Computed values

PET-OMat-S (machine-learned potential) run on LaLu3As4 (space group Cmmm) finished: bulk modulus B0 = 77 GPa
PBEsol run on RePbF₆ (space group #166) finished: bulk modulus B0 = 64 GPa
GFN1-xTB (tight binding) run on GaAl4As5 (space group I-4m2) finished: bulk modulus B0 = 65 GPa
PET-OMat-S (machine-learned potential) run on CuV₃N (space group #221), fixed Co₃CuN cell finished: bulk modulus B0 = 380 GPa
PBEsol run on CoIr₂Nb (space group #40) finished: bulk modulus B0 = 314 GPa
MACE-MPA-0 (machine-learned potential) run on Cu₃GeS₄ (space group #31) finished: bulk modulus B0 = 68 GPa
PBEsol run on beta1-Ni₃Si finished: bulk modulus B0 = 241 GPa
SevenNet-l3i5 (machine-learned potential) run on Rh₂MoMn (space group #123) (remark: not the ground state) finished: bulk modulus B0 = 179 GPa
PET-OMAD-S (machine-learned potential) run on Ga₈N₄As₃Sb (space group #156) finished: bulk modulus B0 = 85 GPa
PBEsol run on InCd₂SbO₆ (space group #146) finished: bulk modulus B0 = 156 GPa
PET-OMat-S (machine-learned potential) run on NbHf₃C₂N₂ (space group #166) finished: bulk modulus B0 = 256 GPa
PET-OMAD-S (machine-learned potential) run on Ga3Al5N7P (space group P3m1) finished: bulk modulus B0 = 166 GPa
HSE06 run on NiNb₂ (space group #69) finished: bulk modulus B0 = 196 GPa
MACE-MPA-0 (machine-learned potential) run on Ga₂Mn₅C₃ (space group #166) finished: bulk modulus B0 = 120 GPa
r2SCAN run on AgScSe2 (space group P42/m) finished: bulk modulus B0 = 12 GPa
r2SCAN run on HfMnRhCo (space group F-43m) finished: bulk modulus B0 = 172 GPa
PBEsol run on Hf₂BiNaO₆ (space group #12) finished: bulk modulus B0 = 48 GPa
PBEsol run on Ca2MgZnN (space group P4/mmm) finished: bulk modulus B0 = 57 GPa
PET-OMat-S (machine-learned potential) run on Fe14CoIn (space group Cmmm) finished: bulk modulus B0 = 140 GPa
HSE06 run on SnCa₂N₂ (space group #12) finished: bulk modulus B0 = 83 GPa
HSE06+D3 run on SbSeBr (space group #186) finished: bulk modulus B0 = 19 GPa
PET-OMat-S (machine-learned potential) run on NbNi7 (space group Fm-3m) finished: bulk modulus B0 = 195 GPa
HSE06 run on Sn₄PtNiFe₂Nb₄ (space group #82) finished: bulk modulus B0 = 175 GPa
r2SCAN+D3(BJ) run on C₆H₈Br₄Hg₂N₂ (space group #2), fixed C₆H₈Cl₄Hg₂N₂ cell finished: bulk modulus B0 = 23 GPa